crystal	symmetry	theory	share of sunlight that a flat surface absorbs [%]	plasmonic quality −ε1/ε2 at 633 nm	reflectance at 633 nm [%]	transmittance of daylight through a film 10 nm thick [%]	contrast of the reflectance between polarisations at 633 nm [points]	ratio of the second-greatest to the greatest of the three principal plasma energies
Pd2AlGe	No. 225	r²SCAN	34	0.50	65	26	0	1